## monoclinic scandium aluminum nitride Sc$_6$AlN$_7$ (C2/m, No. 12), (001) slab, 13.8 Å thick film
SevenNet-l3i5+D3(BJ) (machine-learned potential) results
E$_{surf}$: 2.31 J/m2

## rhombohedral Al$_3$GaMn$_3$O$_{12}$Y (R-3, No. 148)
SevenNet-0 (machine-learned potential) results
remark: not the ground state
polycrystalline transverse sound velocity: 4.485 km s⁻¹
θ$_D$^el: 695.3 K

## wurtzite-stannite Cu$_2$MnSe$_4$Si
HISS results
calculated maximum bandgap in the neighbourhood of the Fermi energy: 2.361 eV
calculated ε(lowest unoccupied) − ε(highest occupied): 2.361 eV
largest atomic spin magnetic moment: 4.566 μB

## nickel platinum fluoride Ni$_2$PtF$_8$, slab model of the (001) surface, ca. 8 Å thick, in the ordered crystal's own setting, outermost F sites occupied by Cl
r2SCAN results
largest atomic spin magnetic moment: 1.734 μB

## cubic AsCu$_3$S$_4$ (P-43m, No. 215), sulfur-site fluorine (FS), substituted fraction x = 1/16
MS-PBEl results
remark: doubtful: the average over energy may be far from the value at the Fermi level itself, and can even change the other way
average DOS within approximately ±0.4 eV of the Fermi level: 0.340 states/eV per atom

## P$_2$Si, isolated sheet
HSE06 results
ionization energy: 6.28 eV

## LaIrRhSnP (P4/nmm), (100) surface, 4.1 Å film
r²SCAN+SOC results
E$_{surf}$: 1.07 J/m2

## tetragonal intermetallic Sr$_3$Rh$_4$Bi$_4$ (I-42m, No. 121), rhodium-site copper (CuRh), substituted fraction x = 1/12
r2SCAN results
substitution energy: 0.60 eV

## tetragonal intermetallic TaAu$_5$ (P4/mmm, No. 123), neutral gold-site vacancy (VAu) (site 3 of 3), supercell size: 24 atoms, chemical potential limit: Au-rich
LDA results
remark: doubtful: it includes the strain energy of another functional's geometry
formation energy: 2.22 eV

## Co4InSe8 (F-43m), Ge substituting for In, 1 in 4
PBEsol+DMFT results
largest paramagnetic-state d-shell local moment at long times: 0.131 μB
max. d-shell μ$_{inst}$: 1.338 μB

## Nb3Cr (Fm-3m), (110) surface, 6.7 Å film
LDA results
remark: doubtful
average DOS within approximately ±0.2 eV of the Fermi level: 1.372 states/eV per atom

## hexagonal tin zinc sulfide SnZnS$_2$ (P6$_3$mc, No. 186)
HISS results
calculated bandgap: 1.17 eV

## orthorhombic intermetallic Ag$_5$Al (Cmmm, No. 65), (010) slab, 18.1 Å thick film
PBEsol results
work function φ: 4.35 eV

## Cu3Au-type Cu$_3$Pd, copper-site lithium (LiCu), substituted fraction x = 1/24
HSE06 results
remark: doubtful: it includes the strain energy of another functional's geometry
substitution energy: -0.54 eV

## trigonal magnesium lead tin sulfide MgPbSnS$_3$ (P3m1, No. 156)
PBEsol results
shear modulus (VRH average): 32.59 GPa
VRH-averaged elastic modulus E: 83.75 GPa
elastic constant C$_{11}$: 100.6 GPa
elastic constant C$_{12}$: 40.88 GPa
elastic constant C$_{13}$: 49.88 GPa
elastic constant C$_{33}$: 102.1 GPa

## rhombohedral intermetallic ZrTi$_2$Ni$_9$ (R-3m, No. 166), (0001) slab, 6.2 Å thick film
r²SCAN+SOC results
average DOS within approximately ±0.2 eV of the Fermi level: 0.917 states/eV per atom